* Au impurity at the Σ9 (114)[1-10] symmetric tilt grain boundary in body-centered cubic Mo, substituting for Mo 1.3 Å from the boundary plane, one solute atom per 0.84 nm²: r2SCAN meta-GGA (remark: this method missed its lab check) E_seg vs. substitutional solute in bulk Mo (E_seg < 0: segregation favored) -0.82 eV